DFT results

Q: What does DFT-LDA give for the (001) surface of CaCuP2 (Cmcm) (12.8 Å film) (remark: doubtful: it includes the strain energy of another functional's geometry)?
A: The γ_surf is 0.75 J/m².

Q: What does r2SCAN meta-GGA give for the (100) surface of TaNb8 (I4/mmm) (4.9 Å film)?
A: The γ_surf is 2.34 J/m².

Q: What does DFT-LDA give for the (111) surface of L12 TiAl3 (Pm-3m) (9.1 Å film) (remark: doubtful: it includes the strain energy of another functional's geometry)?
A: The γ_surf is 1.21 J/m².

Task: estimate the PET-OMAD-S (machine-learned potential) result for the (11-20) surface of TaMo3C2N2 (P-6m2) (7.2 Å film).
Answer: γ_surf 2.91 J/m²

Task: estimate the r2SCAN meta-GGA result for the (110) NaAlSe2 surface (I-42d) (9.4 Å film).
Answer: γ_surf 0.46 J/m²

Task: estimate the HSE12 result for the (100) NiIn2 surface (Fddd) (7.9 Å film) (remark: doubtful: it includes the strain energy of another functional's geometry).
Answer: γ_surf 0.83 J/m²

Q: What does DFT (PBEsol) give for the (101) scheelite ScVO4 surface (4.4 Å film)?
A: The γ_surf is 0.51 J/m².

Task: estimate the r²SCAN+D3(BJ)-ATM result for the (110) MoAl surface (Fd-3m) (8.7 Å film).
Answer: γ_surf 2.46 J/m²

Q: What does r²SCAN+SOC give for the (010) surface of Hg5SeTe4 (Cm) (9.1 Å film) (remark: doubtful: it includes the strain energy of another functional's geometry)?
A: The γ_surf is 0.13 J/m².

Task: estimate the HSE06 hybrid DFT result for the (100) CoCrAs2 surface (Pmn21) (5.2 Å film) (remark: doubtful: it includes the strain energy of another functional's geometry).
Answer: γ_surf 1.22 J/m²

Task: estimate the r2SCAN meta-GGA result for the (010) Rh2O3 surface (Pbcn) (10.3 Å film).
Answer: γ_surf 2.04 J/m²

Task: estimate the PET-MAD-S 1.6 (machine-learned potential) result for the (100) BaAg3Sn surface (I4mm) (5.0 Å film).
Answer: γ_surf 0.68 J/m²

Task: estimate the PET-MAD-S 1.6 (machine-learned potential) result for the (100) Ag8Sn3 surface (C2/m) (4.5 Å film).
Answer: γ_surf 0.83 J/m²

Q: What does DFT (PBEsol) give for the (0001) AuAg surface (P-3m1) (9.5 Å film)?
A: The γ_surf is 0.87 J/m².

Task: estimate the optB88-vdW result for the (110) NbVMo3 surface (Cmcm) (8.5 Å film) (remark: doubtful: it includes the strain energy of another functional's geometry).
Answer: γ_surf 3.02 J/m²

Task: estimate the PET-OMat-S (machine-learned potential) result for the (100) ZrMoN surface (P4/nmm) (6.4 Å film).
Answer: γ_surf 2.56 J/m²